2×1-reconstructed Si(100) slab with both atoms of every dimer singly H-terminated, surface Si atom (bonded to H and 2 Si, and to N of the adsorbate; 0.1 Å above the adsorbate-free surface's top heavy atom) beside intact adsorbed NH2, adsorption density 0.85 nm⁻² by PBEsol ΔSCF on r2SCAN+rVV10 geometries (remark: its lab check passed, but had no case like this; at best metastable, as a reacted form is lower; a bond of the surface opens) => Si 2p3/2 core ionization energy (relative to the vacuum level of the surface with no adsorbate, calibrated using one experimental peak) 104.59 eV, Si 2p3/2 relative binding energy (substrate line set to zero) 0.60 eV
hydroxylated α-Al2O3(0001), with 15.3 bridging OH per nm², Si atom (in a molecule with no bond to the surface; bonded to 2 H and 2 N) of intact adsorbed SiH2(NHtBu)2, coverage 0.73 per nm² by HSE06 ΔSCF on r2SCAN+rVV10 geometries (remark: its lab check passed, but had no case like this) => Si 2p3/2 core ionization energy (relative to the vacuum level of the surface with no adsorbate, calibrated using one experimental peak) 105.57 eV
Si₀.₅Ge₀.₅(100) passivated with OH on the Si end and H on the Ge end of every dimer, switching sides from one dimer to the next in the row, surface Si atom (bonded to O, Si and Ge, and to O of the adsorbate; 1.3 Å below the adsorbate-free surface's top heavy atom) beside reacted N2O (split into N2 (with no bond to the surface) and O (on Si)), adsorption density 0.82 nm⁻² by r2SCAN ΔSCF on r2SCAN+rVV10 geometries (remark: one random arrangement of the alloy; other products may be lower) => Si 2p3/2 core ionization energy (relative to the vacuum level of the surface with no adsorbate, calibrated using one experimental peak) 105.27 eV, Si 2p3/2 relative binding energy (substrate line set to zero) 1.64 eV, Si 2p3/2 XPS shift due to initial-state effects, measured from the substrate's own peak 0.79 eV, final-state relaxation term in BE(Si 2p3/2) − BE(substrate Si 2p3/2) 0.85 eV
bare (101̄0) β-Si₃N₄, surface Si atom (bonded to 3 N, and to Ru of the adsorbate; 0.5 Å above the adsorbate-free surface's top heavy atom) beside intact adsorbed RuCp2, adsorption density 0.76 nm⁻² by HSE06 ΔSCF on r2SCAN+rVV10 geometries (remark: its lab check passed, but had no case like this) => Si 2p3/2 core ionization energy (relative to the vacuum level of the surface with no adsorbate, calibrated using one experimental peak) 107.55 eV, Si 2p3/2 relative binding energy (substrate line set to zero) 0.12 eV
bare Ir(111), Si atom (bonded to 2 H and 2 N) of intact adsorbed SiH2(NEt2)2, coverage 0.63 per nm² by RPBE ΔSCF on r2SCAN+rVV10 geometries (remark: its lab check passed, but had no case like this; at best metastable, as a reacted form is lower; a charge-transfer final state, so the main line may lie higher) => BE(Si 2p3/2) relative to the Fermi edge with single-line experimental calibration 100.79 eV